Simulation summary

nitrogen-doped GaSb (F-43m) with a dopant concentration of 5.5×10²⁰ atoms/cm³ (3.12% of the antimony replaced), non-SOC calculation, ordered array of charge-neutral dopants, undoped r2SCAN+rVV10 cell parameters | LAK on r²SCAN geometries (remark: not checked against measurements; the doped cell is a semimetal) | host-core-aligned shift of the valence band maximum (VBM) with doping -0.049 eV | unfolded weight at the valence band edge E_v 91 % | nitrogen character of the valence band edge 1.1 %
magnesium-doped GaSb (F-43m) with a dopant concentration of 2.7×10²⁰ atoms/cm³ (1.56% of the gallium replaced), non-SOC calculation, ordered array of charge-neutral dopants, undoped r2SCAN+rVV10 cell parameters | TASK on r²SCAN geometries (remark: not checked against measurements) | host-core-aligned shift of the valence band maximum (VBM) with doping 0.031 eV | unfolded weight at the valence band edge E_v 98 % | magnesium character of the valence band edge 0.2 % | CBM shift upon doping, with host-core alignment 0.028 eV | conduction-band-edge spectral weight after doping 96 % | fraction of the conduction band edge state on magnesium 0.0 %